Simulation summary

* Pd3SnSe5 [R3]: optB86b-vdW (remark: doubtful: it includes the strain energy of another functional's geometry) formation energy per atom -0.31 eV/atom